Simulation summary

Within r²SCAN, YScNi (P21/m, monoclinic) is found to have a worst-axis ρ_0λ of 38.5 ×10⁻¹⁶ Ω m².
Within r²SCAN, Nb12WSn3 (Pmmm) is found to have an atomic volume of 18.4 Å3/atom.
Within r2SCAN shifted to the HSE06 gap, Ga4Se3 (Pnnm, orthorhombic) is found to have a theoretical absorption onset relative to the band gap of 0.08 eV, a direct-transition absorption onset at α = 10 × 10⁴ cm⁻¹ of 2.26 eV, a direct absorption coefficient at 589 nm of 7.9 per μm and a theoretical maximum power conversion efficiency of a 0.5 μm thick solar cell from direct absorption of 28.8 %.
Within r2SCAN shifted to the HSE06 gap + spin-orbit coupling, FrYbCl3 (Pm-3m) is found to have a refractive index extrapolated to infinite wavelength of 1.76, an electronic dielectric constant of 3.11, a real refractive index (589 nm) of 1.83, a direct-transition absorption onset at α = 1 × 10⁴ cm⁻¹ of 2.69 eV, a theoretical absorption onset relative to the band gap of 0.33 eV and a direct-transition absorption onset at α = 10 × 10⁴ cm⁻¹ of 3.06 eV.